Computed values

Q: What does PET-OMat-S (machine-learned potential) give for Ag₂AuTlTiS₄ [P-42m]?
A: The formation energy is -0.5 eV per atom.

Task: estimate the DFT (PBEsol) result for Al₃PAs₂ [P6₃mc].
Answer: formation energy -0.5 eV per atom